Formula & Symmetry & Case & Theory & Density of states within about 0.2 eV of the Fermi energy [states/eV per atom] \\
\hline
tetragonal VPd₇ & I4/mmm, tetragonal & - & DFT (r2SCAN) & 0.882 \\
GeSnS3Te & P3m1 & -1% biaxial strain in the (0001) plane & TM & 0.311 \\